HSE06 predicts that Pb3SnS4 in C2/m (+1.5% biaxial strain in the (001) plane) has a theoretical band gap of 0.49 eV.